Computed values

According to HSE06, the Cu_Zn–Ga_Zn complex in ZnO (charge +1, spin 1/2, about C1 symmetry, nucleus: O with 4 Zn at 1.97 to 1.98 Å, 4.97 Å from the atom with the most spin) has a principal ¹⁷O hyperfine value (smallest in size) of -0.69 MHz, a principal ¹⁷O hyperfine value (middle in size) of -0.70 MHz, a principal ¹⁷O hyperfine value (largest in size) of -2.41 MHz and a core-polarization part of the isotropic ¹⁷O hyperfine coupling of 0.41 MHz.
According to r2SCAN+rVV10//rev-vdW-DF2, the SiH2I2* → SiH2I* + I* step on CoSi2(111) with Si termination and 3.4 EtCp per nm² preadsorbed (in-plane cell area 1.49 nm²) (remark: the same calculation in rev-vdW-DF2 missed its lab check on clean surfaces' barriers; the layer has a lower arrangement that the search missed; a lower path may have been missed; no saddle, and the path may rise further) has an energy of the proposed path's top above the adsorbed reactant of 2.27 eV and an energy of the proposed path's top relative to the gas-phase reactant of 1.76 eV.
According to r2SCAN+rVV10, the band of the antisymmetric deformation of CH3 bonded to Si (mixed with the antisymmetric deformation of CH3 bonded to Ga; 2 modes per cell) at the reacting site after the step Ga(CH3)3(g) → Ga(CH3)2* + CH3* (at two bonded surface atoms (bare Si and bare Si)) on Si(110) covered with hydrogen except at the reacting site (in-plane cell area of 1.3 nm²) (remark: not checked against measurements; the product may have lower forms) has an infrared intensity (per cell, field normal to the surface) of 2.0 km/mol.
At the PBEsol ΔSCF on r2SCAN geometries level, the Mg_Sc–H_i complex in C-type Sc2O3 (charge 0, on the Sc site with 6 O at 2.08 to 2.16 Å, atom: O with 3 Sc at 2.05 to 2.13 Å and 1 Mg at 2.09 Å, 2.1 Å from the defect) (remark: such values missed their lab check) shows a core-level O 1s binding-energy shift (relative to the perfect crystal) of -0.26 eV.
At the r²SCAN level, the recoil ejection of OH from the surface of H-terminated Si0.5Ge0.5(100)-(2×1), one H per dimer atom, with added O at 19.6 nm⁻² (center-of-mass impulse on OH along the outward normal, with its O atom 1.43 Å below the highest atom and 1 O-Si bond to the substrate, cell area 1.22 nm², T = 0 K) (remark: Bader's method divides the host's own bonds unreliably) shows a mean Bader charge of the Si bonded to it (before the kick) of 3.22 e.
At the r2SCAN+rVV10 level, Be-substituted polar orthorhombic Hf0.5Zr0.5O2 with Be on 3.12% of cation sites and 1.56% of the O sites vacant to compensate it (epitaxially strained to the (001) plane of the polar phase at 0% biaxial strain, in its own lowest-energy orientation, single Zr16Hf15BeO63 SQS) shows an effective coordination number of O of 3.2 and a mean bond length of O of 2.105 Å.
According to LDA on r2SCAN+rVV10 geometries, a zero-bias MIM junction of FE Hf0.5Zr0.5O2(001) (Pca2_1) with W(110) on both sides (8 cation layers thick, ordered alloy under +1% biaxial strain, bcc W strained to match the film, abrupt interfaces, single domain, polarization relative to cubic fluorite) (remark: not checked against measurements) has an out-of-plane electric field in the film (negative if it opposes the polarization) of 2.8 MV/cm.
According to r²SCAN, a freestanding (112) thin film (t = 1.41 nm) of Al3Hf (I4/mmm, No. 139) (D0_22 structure, 6 atomic layers thick) (remark: not checked against measurements) has an excess energy over the bulk crystal (0 K) of 0.247 eV/atom and an excess energy per nominal surface area (0 K) of 1.64 J/m².
At the r²SCAN level, an O atom (bonded to 3 Ga; 3.46 Å from the defect) (the higher in coupling of 2 such) at interstitial H (charge +1; as a hydroxyl; nearest metals Ga at 2.4 Å, Ga at 2.4 Å, Ga at 2.5 Å, Ga at 2.5 Å and Ga at 2.6 Å) in amorphous Ga2O3 (remark: such values missed their lab check; a learned potential made the glass) shows a quadrupole coupling C_Q of ¹⁷O of 5.33 MHz and a field-gradient asymmetry η of 0.14.
At the LC-ωPBE-D3(BJ)/SMD//B3LYP-D4 level, the aqueous cleavage of the Ge-O bond of GeH(GeH3)2-OH (a cluster model of germanium) by H3PO4 (3 further explicit waters, etchant at 1 mol/L, associative path) (remark: this method missed its lab check; rough, as its top isn't a saddle) shows a log10 of the Eyring rate per bond in s⁻¹ (25 °C, 1 mol/L of etchant) of 4.4.
At the RPBE//r2SCAN+rVV10 level, the etch step *Al + *NH + HF(g) + H2O(g) → *Al-F + *NH-H + H2O(g) (HF splitting its H-F bond over Al and NH, with H2O as the proton's relay) on OH- and H-covered (10-10) face of AlN (one OH on each topmost aluminum, one H on each topmost nitrogen) (simulation cell of 0.93 nm²) (remark: not checked against measurements; other bonds change too; the surface is metastable, as it has a lower form) shows a reaction energy (from the separated reactants to the separated products) of -0.20 eV.
According to r²SCAN, vacancy-mediated Sc diffusion in TiAl3 (I4/mmm, No. 139) (on the Al sublattice, in a pair with one Al vacancy) (remark: this method missed its lab check; an upper bound) has an activation energy of diffusion at a fixed vacancy concentration of 1.13 eV.